Formula; System; Method; Dipole moment μ [D]; Mean r(Sc–O) [Å]
gaseous Sc(C8H13O3)3 (C8H13O3 has SMILES CC([O-])=CC(=O)OC(C)(C)C); from the crystal with space group P21/c, Z = 4 per primitive cell, hypothetical packing taken from the Fe analogue; rev-vdW-DF2; 3.47; 2.101